Relaxed structures from a DFT study of interstitial O near the interface of HfO2/SiO2 on Si(110)

They can include metastable forms and reference structures, such as a clean host or a free molecule. Learned potentials proposed many of the starting structures, and made any amorphous part.

A periodic cell (H8Hf68O261Si244, charge +2), relaxed in HSE06:
581
Lattice="10.8885 11.549 0 -10.8885 11.549 0 -0.6497 0.8591 35.8661" pbc="T T T"
Si 2.375 5.841 0.185
Si 2.527 9.846 0.247
Si 2.382 17.382 0.191
Si -2.883 5.984 0.286
Si 1.156 7.896 0.335
Si 6.696 7.949 0.27
Si -4.2 7.952 0.277
Si -8.351 9.838 0.262
Si -3.012 10.018 0.341
Si 7.881 10.016 0.337
Si -2.885 17.523 0.304
Si 1.162 19.437 0.333
Si -4.144 15.491 0.376
Si 6.756 15.491 0.371
Si 1.09 3.923 0.548
Si -4.414 11.911 0.525
Si 6.483 11.909 0.535
Si -2.803 13.575 0.532
Si 8.094 13.573 0.539
Si -8.322 13.665 0.473
Si 2.572 13.665 0.474
Si -9.664 11.744 0.591
Si 1.216 11.755 0.568
Si 1.092 15.469 0.55
Si 3.902 5.938 2.094
Si 3.91 17.483 2.099
Si -5.603 7.879 2.2
Si 5.283 7.881 2.186
Si -7.021 9.769 2.242
Si 3.868 9.774 2.224
Si -1.567 5.955 2.282
Si -0.19 7.896 2.296
Si -1.584 9.831 2.273
Si -5.567 15.589 2.29
Si 5.338 15.59 2.29
Si -1.57 17.503 2.293
Si -0.185 19.44 2.296
Si -1.575 21.379 2.27
Si -1.463 2.069 2.444
Si -5.735 11.728 2.404
Si 5.159 11.729 2.409
Si -1.472 13.621 2.433
Si -6.986 13.697 2.391
Si 3.914 13.702 2.385
Si -0.212 4.03 2.457
Si -0.144 11.695 2.457
Si 10.755 11.691 2.489
Si -0.215 15.578 2.455
Si 2.562 5.959 4.12
Si 2.573 17.502 4.127
Si -2.901 5.965 4.215
Si -4.292 7.862 4.173
Si 1.165 7.866 4.218
Si 6.593 7.866 4.16
Si -8.345 9.76 4.214
Si -2.921 9.78 4.213
Si 2.545 9.768 4.197
Si 7.971 9.78 4.207
Si -4.278 11.704 4.245
Si 6.618 11.706 4.248
Si -4.26 15.589 4.238
Si 6.643 15.589 4.242
Si -2.913 17.514 4.216
Si 1.168 19.405 4.22
Si 1.185 4.057 4.318
Si 1.225 11.707 4.309
Si -2.936 13.639 4.263
Si 7.966 13.635 4.278
Si -8.375 13.671 4.283
Si 2.521 13.678 4.272
Si 1.186 15.608 4.312
Si -9.665 11.697 4.355
Si 3.882 5.948 6.098
Si -1.548 5.951 6.141
Si -5.63 7.852 6.108
Si 5.247 7.862 6.086
Si -6.982 9.771 6.139
Si -1.558 9.78 6.144
Si 3.909 9.787 6.126
Si -5.642 11.708 6.15
Si -5.647 15.573 6.139
Si -1.562 17.499 6.14
Si 3.898 17.488 6.105
Si -1.557 21.322 6.143
Si -1.545 2.088 6.204
Si -0.195 4.027 6.224
Si -0.178 7.863 6.154
Si -0.198 11.712 6.157
Si 5.258 11.719 6.152
Si 10.694 11.701 6.218
Si -6.991 13.642 6.175
Si -1.552 13.647 6.176
Si 3.911 13.655 6.16
Si -0.196 15.584 6.216
Si 5.273 15.572 6.152
Si -0.18 19.403 6.151
Si -2.913 5.937 8.045
Si -4.289 7.839 8.03
Si 6.573 7.856 8.013
Si 1.193 11.718 8.024
Si -2.949 17.494 8.033
Si 1.169 4.006 8.148
Si 2.523 5.925 8.055
Si 1.193 7.877 8.066
Si -8.34 9.774 8.075
Si -2.939 9.768 8.065
Si 2.547 9.797 8.056
Si 7.943 9.775 8.054
Si -9.703 11.691 8.114
Si -4.286 11.712 8.062
Si 6.61 11.723 8.071
Si -8.364 13.633 8.091
Si -2.925 13.641 8.098
Si 7.999 13.633 8.147
Si 2.542 13.653 8.072
Si -4.294 15.556 8.06
Si 1.178 15.57 8.132
Si 6.628 15.554 8.081
Si 2.558 17.474 8.073
Si 1.193 19.401 8.061
Si -1.497 5.959 9.914
Si 5.166 7.85 9.899
Si -0.226 11.694 9.86
Si -1.529 17.489 9.893
Si 3.851 5.899 10.019
Si -5.643 7.823 9.951
Si -0.166 7.881 9.977
Si -6.974 9.749 10.004
Si -1.57 9.783 9.978
Si 3.865 9.809 10.021
Si -5.662 11.706 9.967
Si 5.226 11.733 9.968
Si -7.057 13.621 10.044
Si -1.513 13.64 9.993
Si 3.858 13.662 10.021
Si -5.676 15.532 9.976
Si 5.294 15.536 10.018
Si 3.896 17.433 10.039
Si -0.182 19.411 9.966
Si -1.569 21.315 9.966
Si -0.198 23.207 10.009
Si -1.492 2.071 10.083
Si -0.184 4.035 10.09
Si -0.192 15.583 10.06
Si 6.603 7.832 11.71
Si 1.078 11.705 11.744
Si -4.092 15.445 11.733
Si -2.818 5.971 11.804
Si -4.209 7.841 11.791
Si 7.883 9.783 11.832
Si -4.257 11.749 11.828
Si 2.337 13.682 11.849
Si 6.831 15.543 11.83
Si -2.899 17.494 11.771
Si 1.212 7.835 11.892
Si -2.894 9.797 11.939
Si 2.469 9.821 11.948
Si -9.7 11.579 11.894
Si 6.596 11.77 11.858
Si -8.574 13.67 11.884
Si 1.223 19.341 11.855
Si 2.509 5.894 11.991
Si -8.301 9.723 11.959
Si -2.776 13.539 11.977
Si 8.079 13.57 12.036
Si 2.53 17.427 11.998
Si 0.994 15.573 12.109
Si 0.979 4.035 12.164
Si 5.343 15.644 13.548
Si 5.347 8.148 13.613
Si -5.718 11.978 13.619
Si 5.089 12.017 13.609
Si 3.782 13.918 13.607
Si -5.174 16.158 13.587
Si -5.491 7.951 13.715
Si -6.729 9.881 13.736
Si 4.002 9.994 13.735
Si -0.158 11.669 13.698
Si -0.214 19.171 13.662
Si -1.645 20.96 13.692
Si -1.647 6.045 13.813
Si 4.037 6.187 13.807
Si -0.097 7.801 13.802
Si -1.437 9.676 13.83
Si -1.703 17.385 13.765
Si 4.042 17.537 13.824
Si -0.081 22.64 13.815
Si -7.573 13.36 13.918
Si -1.69 13.382 14.109
Si -0.473 15.442 14.117
Si -1.812 2.059 14.248
Si -0.493 4.07 14.178
O -0.638 0.922 14.426
O 1.189 11.824 14.678
O -8.695 12.486 14.765
H -2.639 6.236 14.905
O 6.316 8.426 14.895
H -4.996 12.239 14.863
H 5.788 12.203 14.877
O -7.408 14.664 14.874
H -2.676 17.651 14.867
O -4.545 8.276 15.013
O 3.247 14.344 15.136
O -5.094 15.669 15.135
O 0.58 19.395 15.122
O 0.803 7.855 15.206
O 5.599 15.49 15.209
O -2.178 20.791 15.243
O 3.656 5.663 15.341
O -2.157 9.308 15.27
O 3.49 17.021 15.316
O 3.81 9.727 15.357
O -7.018 9.797 15.364
O -2.673 12.981 15.382
O 0.796 22.035 15.436
O 8.035 13.251 15.46
O 0.279 4.297 15.64
O 0.218 15.728 15.599
Si -6.637 15.753 15.804
Si 7.229 9.281 15.916
Si 4.083 15.572 15.876
Si -3.616 9.194 15.963
O -4.056 10.754 16.117
O 6.916 10.865 16.051
Si -9.255 11.841 16.097
Si 1.211 11.56 16.263
Si 0.8 20.485 16.253
O 0.382 10.183 16.457
Si 0.891 8.652 16.604
Si -3.271 12.092 16.63
Si 7.554 12.236 16.662
Si -7.451 9.875 16.891
Si 3.415 9.944 16.893
O 2.667 11.38 16.919
O -10.293 12.648 16.957
O 0.508 12.77 17.002
O 2.225 20.344 16.978
O -8.124 11.337 17.098
Si -0.1 16.074 17.138
Si -0.125 4.513 17.185
O 2.397 8.711 17.19
O 7.081 8.565 17.321
O -1.419 17.011 17.282
O -1.488 5.372 17.366
O -3.661 8.472 17.382
O -6.732 15.476 17.353
O -4.348 12.948 17.506
O 4.041 15.449 17.457
O -0.268 20.503 17.451
O -2.083 11.628 17.616
O 8.775 11.813 17.632
O 6.419 12.952 17.58
O -0.044 8.008 17.718
O 1.146 16.843 17.816
O -0.442 3.125 17.934
O 1.061 5.245 17.995
O -0.452 14.79 18.046
O -6.387 9.729 18.071
O 4.508 9.978 18.08
Si 0.528 1.921 18.346
Si 0.476 13.533 18.405
O -3.781 17.571 18.534
Si -2.192 17.439 18.62
Si -2.232 5.74 18.733
O -3.819 5.89 18.676
O -8.905 13.876 18.929
O -1.793 19.026 18.945
O 1.908 13.94 19.042
Si -0.391 19.877 18.952
Si -4.335 13.373 19.083
Si 6.46 13.391 19.147
O -1.881 7.309 19.204
Hf -3.988 7.945 19.227
Hf -4.049 19.559 19.173
Si -0.387 7.991 19.28
O 7.272 14.746 19.339
O -3.565 14.758 19.26
Hf -7.186 15.273 19.301
Hf 3.62 15.349 19.387
Si 1.331 17.371 19.363
O 0.803 18.913 19.382
Hf -1.723 11.134 19.482
Hf 9.089 11.243 19.497
O -0.064 1.038 19.593
Si 1.254 5.51 19.605
O 4.758 7.95 19.617
Si 4.23 9.53 19.638
O -0.098 12.587 19.618
Si -6.624 9.47 19.681
O -5.844 13.625 19.712
O 2.896 17.254 19.687
O 2.84 5.557 19.805
O -6.05 7.914 19.754
O 7.734 9.7 19.819
O 4.971 13.656 19.797
O -3.121 9.643 19.881
O -3.567 12.204 19.944
O 0.593 6.944 20.014
O -0.472 9.443 19.98
O 7.234 12.217 20.009
O -1.927 16.675 20.014
O -0.528 21.123 19.966
O -1.865 4.943 20.091
O -8.108 9.808 20.15
O 2.753 9.869 20.127
O 0.598 4.303 20.449
O -5.838 16.394 20.384
O 0.542 16.443 20.39
Hf -3.87 16.151 20.636
O 5.015 16.361 20.58
O 5.275 10.131 20.713
O -5.587 10.204 20.659
Hf -3.882 4.569 20.756
O -4.191 18.33 20.946
O -4.127 6.73 21.046
Hf 1.637 12.995 21.072
Hf -9.258 13.054 21.053
O -7.842 14.519 21.074
O 2.971 14.549 21.151
Hf 4.477 6.666 21.371
O -1.812 11.334 21.509
O 9.033 11.325 21.53
Hf 4.561 18.237 21.502
Hf -3.926 10.818 21.595
Hf 6.92 10.795 21.617
O -7.71 12.06 21.773
O 3.208 12.06 21.812
Hf -0.762 4.567 21.923
Hf -0.786 16.539 21.894
O 3.068 7.977 21.971
O -10.152 11.231 21.982
O 0.748 11.206 21.966
Hf -6.267 13.668 21.972
Hf 4.587 13.71 21.993
O -4.502 14.675 21.989
O -1.318 18.861 22.035
O -1.285 7.556 22.147
Hf 2.5 10.014 22.149
O 6.416 14.631 22.087
O 3.157 19.568 22.073
Hf -8.378 10.034 22.155
Hf -0.885 20.95 22.169
Hf -0.852 9.528 22.279
O -2.735 5.049 22.515
O -2.88 16.644 22.474
O -3.035 20.723 22.489
O -3.079 9.266 22.601
O -5.221 12.021 22.613
O 5.67 12.051 22.619
O -1.452 2.814 22.703
O 3.422 5.587 22.747
O -1.367 14.669 22.664
O 1.023 2.197 22.8
Hf -3.076 7.157 22.823
O 1.038 13.708 22.804
O 3.433 17.177 22.836
Hf -3.191 18.687 22.799
O 0.521 5.545 22.942
O 0.952 20.328 22.88
O 0.982 8.831 23.001
O 0.612 17.143 23.044
O -5.215 7.433 23.138
O 5.604 7.426 23.056
Hf 10.171 12.395 23.235
Hf -0.78 12.565 23.218
Hf 1.777 6.985 23.422
Hf 1.839 18.575 23.5
O -2.675 12.731 23.702
O -7.118 14.459 23.687
O 3.765 14.486 23.733
Hf -3.275 14.636 23.671
O 3.796 10.025 23.753
O -7.068 10.058 23.767
Hf 7.588 14.404 23.782
O -1.089 21.988 23.836
O -1.117 10.624 23.91
O 8.258 12.471 23.927
O -4.887 16.296 24.417
O 5.992 16.233 24.468
Hf -6.857 16.415 24.503
Hf -5.976 8.533 24.644
Hf 4.897 8.498 24.614
O 6.309 10.13 24.554
Hf -5.859 11.732 24.592
Hf 4.959 11.677 24.561
Hf 4.032 16.409 24.568
O -4.563 10.154 24.658
Hf -8.945 13.847 24.732
Hf 1.902 13.89 24.732
O -2.533 18.329 24.733
O -2.537 6.71 24.761
O 3.347 7.11 24.78
O 6.061 13.408 24.813
O -4.818 13.485 24.776
O 3.382 18.707 24.881
O -10.632 12.656 24.988
O 0.148 12.818 25.004
O 3.118 12.353 25.229
O 2.119 4.278 25.25
O 0.711 6.771 25.337
O -7.701 12.351 25.261
O 2.1 15.859 25.291
Hf 8.31 10.569 25.399
O 0.721 18.41 25.387
Hf -2.598 10.455 25.465
O -2.911 15.139 25.618
O -2.934 3.499 25.659
Hf -3.733 5.441 26.026
O -4.994 7.09 26.022
O -1.145 9.159 25.954
Hf -3.718 17.036 26.012
O -5.02 18.666 25.978
O -1.153 20.803 26.018
Hf -1.057 7.281 26.112
Hf -1.066 18.926 26.128
O -2.021 12.023 26.415
O 8.95 12.027 26.48
O 3.916 5.432 26.632
O 4.509 9.246 26.569
O -6.341 9.251 26.613
O -5.564 11.822 26.648
O 5.224 11.806 26.612
Hf -4.393 13.928 26.711
O 3.907 16.974 26.676
Hf 1.786 5.673 26.795
Hf 6.434 13.888 26.761
Hf 1.757 17.249 26.833
O -9.257 13.606 26.874
O 1.6 13.616 26.878
O 7.349 9.889 27.036
Hf -0.11 12.106 27.016
O -3.48 9.787 27.135
Hf -10.94 12.064 27.06
O -6.44 14.125 27.198
O 4.41 14.117 27.221
O -2.277 6.107 27.324
O 1.709 10.86 27.348
O -2.294 17.731 27.324
O -9.111 10.843 27.387
Hf -7.592 12.368 27.415
Hf 3.234 12.359 27.396
O 6.244 15.813 27.428
O -4.638 15.858 27.38
Hf -6.41 7.352 27.471
Hf 4.462 7.357 27.451
O 0.174 4.684 27.572
O 2.45 7.559 27.58
O 0.147 16.243 27.58
O 2.468 19.105 27.63
Hf -5.137 10.213 27.946
Hf 5.711 10.232 27.902
O -0.117 7.421 27.976
O -0.102 18.98 27.99
Hf 1.106 9.055 28.251
Hf 1.149 20.603 28.292
O -0.443 13.332 28.447
Hf -6.452 15.744 28.418
Hf 4.402 15.749 28.438
O -0.381 1.762 28.485
O 2.495 4.56 28.458
O -0.515 10.47 28.46
O 6.838 13.089 28.491
O -4.024 13.265 28.51
O 2.46 16.108 28.485
O -0.457 22.018 28.511
Hf 1.065 3.06 28.694
Hf 1.032 14.607 28.7
O 5.339 8.529 28.917
Hf -1.1 5.675 28.989
O -5.55 8.52 28.963
O 4.266 11.438 28.993
O -6.566 11.452 29.018
Hf -1.121 17.239 28.984
O -5.97 17.633 29.017
O 4.917 17.622 29.039
O -8.228 13.39 29.258
O 2.616 13.381 29.262
O -2.858 11.322 29.631
O -2.617 4.626 29.732
O 8.089 11.275 29.718
O -2.636 16.185 29.734
Si -1.395 10.661 29.819
Si -1.32 22.209 29.881
Si -3.564 12.747 29.952
Si 7.32 12.676 29.968
O 0.212 4.343 30.138
O 1.724 8.962 30.058
O 0.187 15.893 30.137
O 1.772 20.519 30.095
O -1.701 9.202 30.343
O 4.679 14.834 30.327
O -6.204 14.865 30.325
O -1.56 20.746 30.424
O -1.152 6.771 30.635
Hf 5.366 7.248 30.622
Hf -6.772 12.703 30.598
Hf 4.094 12.682 30.577
O 8.319 13.743 30.621
O -2.531 13.758 30.645
Hf -5.531 7.226 30.656
O -1.164 18.297 30.652
O -0.493 11.506 30.854
O 6.02 12.433 30.886
O -4.846 12.493 30.893
O -0.413 23.07 30.893
O -3.659 19.176 30.986
Si -2.717 3.742 31.069
O -3.668 7.555 31.053
Si -2.712 15.308 31.079
Si -2.11 7.921 31.207
Si -2.095 19.469 31.221
O -6.888 8.394 31.424
O 3.976 8.401 31.353
Si 2.385 8.493 31.477
Si 2.408 20.047 31.521
O 0.449 2.333 31.676
Si 0.058 3.908 31.71
O 0.408 13.869 31.65
Si 0.047 15.454 31.708
Si -5.69 15.616 31.72
Si 5.192 15.59 31.723
O 4.829 17.135 31.71
O -6.027 17.167 31.702
O 1.784 7.054 31.915
O -4.096 15.455 31.889
O 6.79 15.452 31.878
O 1.79 18.609 31.938
O -1.497 4.081 32.103
O -7.576 11.793 32.146
O 3.281 11.789 32.124
Si -0.243 12.45 32.123
O -1.499 15.655 32.119
Si -11.08 12.466 32.163
O 1.989 9.52 32.645
O 1.098 4.677 32.672
O 1.106 16.212 32.661
O 2 21.083 32.678
O -1.891 8.338 32.756
O -6.464 14.684 32.828
O 4.433 14.656 32.834
O -1.941 19.833 32.79
O -1.622 12.649 32.94
O 9.304 12.663 32.956
Si 2.265 11.032 33.127
O 0.842 11.783 33.097
Si 1.281 6.212 33.185
Si -8.588 11.042 33.159
O -10.001 11.815 33.156
Si 1.287 17.744 33.191
O -0.185 6.629 33.692
O -0.18 18.158 33.695
Si -1.323 7.68 34.091
Si -1.324 19.196 34.11
O 2.262 6.418 34.483
Si -1.943 12.681 34.512
Si 8.947 12.677 34.521
Si -6.544 14.613 34.453
Si 4.35 14.601 34.459
O 2.267 17.945 34.49
O -8.131 10.928 34.727
O 2.719 10.93 34.695
O -2.49 6.889 34.885
H 5.145 8.773 34.945
O -2.734 11.316 34.909
O 8.137 11.315 34.889
O -2.755 14.021 34.945
O 8.14 14.022 34.949
O -8.085 14.609 34.944
O 2.807 14.607 34.943
O -2.467 18.395 34.924
H -5.757 8.775 34.959
O -0.657 8.825 35.023
O -5.863 13.243 35.006
O 5.025 13.232 35.019
O 5.108 15.945 34.979
O -5.79 15.957 34.979
O -0.653 20.355 35.023
O -0.528 12.772 35.246
O -0.549 1.191 35.296
H -0.515 4.609 35.286
H -0.506 16.151 35.284
